{"compound": "AlGa3Ir4", "space_group": "P4/mmm", "method": "HSE06 hybrid DFT", "computed band gap [eV]": 0.00}
{"compound": "Cr4Ru", "space_group": "I4/m", "system": "-1% biaxial strain in the (001) plane", "method": "PET-OMAD-S (machine-learned potential)", "cell volume per atom [A^3/atom]": 11.5}
{"compound": "W5MoTa2", "space_group": "P-4m2", "method": "r2SCAN meta-GGA", "phonon contribution to the basal-plane electrical resistivity at 300 K [micro-ohm cm]": 5.250, "phonon-induced electrical resistivity in the c direction at 300 K [micro-ohm cm]": 5.037, "electron-phonon coupling constant λ": 0.209, "electron mean free path λ (300 K) [nm]": 20.75}
{"compound": "Al2ScYN4", "space_group": "P2/m", "method": "DFT (PBEsol)", "E_form [eV/atom]": -1.51}
{"compound": "NiAs-type BiRh", "method": "vdW-DF", "electronic density of states near the Fermi level (within about 0.2 eV) [states/eV per atom]": 0.749, "average Fermi velocity [10⁵ m/s]": 5.574}
{"compound": "ZnMg3Ge2O8", "space_group": "P-3m1", "method": "rigid-ion Morse (force field)", "elastic stiffness constant C44 [GPa]": 52.83, "polycrystalline Poisson's ratio ν (Hill average)": 0.348, "polycrystalline longitudinal sound velocity [km s⁻¹]": 6.006, "transverse sound velocity v_t of the polycrystalline aggregate [km s⁻¹]": 2.899, "elastic Debye temperature θ_D [K]": 432.3}
{"compound": "Pb2HfOS3", "space_group": "Immm", "system": "on the lattice of Ba2HfOS3", "method": "DD-r2SCANH", "computed band gap [eV]": 1.73}
{"compound": "Mg2Sn2Se3Te", "space_group": "Cm", "method": "r2SCAN meta-GGA", "lowest Γ-point phonon frequency excluding acoustic modes (imaginary reported as negative) [cm⁻¹]": 38.17}
{"compound": "ScAsS3", "space_group": "R3c", "method": "r2SCAN meta-GGA", "remark": "without LO-TO splitting", "ω_max(Γ) [cm⁻¹]": 380}
{"compound": "Sn2V2Y", "space_group": "I4/mmm", "system": "keeping the YV2Ge2 lattice", "method": "AM05", "electronic density of states near the Fermi level (within about 0.2 eV) [states/eV per atom]": 0.468}
{"compound": "TiSnPtSe6", "space_group": "P3m1", "method": "rVV10", "lowest Γ-point phonon frequency excluding acoustic modes (imaginary reported as negative) [cm⁻¹]": 21.36}
{"compound": "TiMg6O8", "space_group": "Fm-3m", "system": "under uniaxial strain of +1.5% in the [001] direction, other dimensions fixed", "method": "r2SCAN meta-GGA", "remark": "without LO-TO splitting", "ω_max(Γ) [cm⁻¹]": 666}
{"compound": "Cd3AuBa", "space_group": "I4mm", "method": "PET-OMat-S (machine-learned potential)", "lowest Γ-point phonon frequency excluding acoustic modes (imaginary reported as negative) [cm⁻¹]": 46.44}
{"compound": "Ba4Se3Te", "space_group": "I4/mmm", "system": "+0.5% [110] uniaxial strain", "method": "r2SCAN meta-GGA", "avg. transverse strain ε_T [%]": -0.144}
{"compound": "TiHfCa2Sb4", "space_group": "P2/m", "method": "r2SCAN meta-GGA", "ρ_calc [g cm⁻³]": 6.054, "average nearest-neighbour interatomic distance [Å]": 2.934, "cell length a [Å]": 7.203, "lattice constant b [Å]": 4.155, "lattice parameter c [Å]": 7.657, "β (conventional cell) [degrees]": 108.2}
{"compound": "InGaAsSb", "space_group": "P4mm", "system": "+0.75% biaxial strain in the (001) plane", "method": "optPBE-vdW", "electronic density of states near the Fermi level (within about 0.2 eV) [states/eV per atom]": 0.390, "average Fermi velocity [10⁵ m/s]": 7.504, "E_strained − E_unstrained [meV/atom]": 0.636, "avg. in-plane stress (+ = tension) [GPa]": 0.507}